First-principles data

Mg5ZnO6 (Amm2), neutral O vacancy (site 5 of 6), 48-atom cell, from the pure elements
functional: revPBE+D3(BJ)
remark: doubtful: it includes the strain energy of another functional's geometry
E_f: 5.79 eV

Cu2ZrPd (P4/mmm)
functional: PBE
remark: doubtful: it includes the strain energy of another functional's geometry
mixing enthalpy with respect to Pm-3m CuZr and Pm-3m CuPd: -18.72 meV/atom

body-centered cubic W, neutral Vac_W defect, 32-atom simulation cell, with respect to the elemental phases
functional: GFN1-xTB (tight binding)
E_f: 1.00 eV
observed: W (bcc, Im-3m): vacancy formation energy = 3.68 eV

SrCaTi2O6(100) (I-42m), 5.5 Å thick film
functional: PBE
avg. NN distance r_NN: 1.960 angstrom
extent of the slab's atomic coordinates along the surface normal: 4.582 angstrom
min. internuclear distance: 1.776 angstrom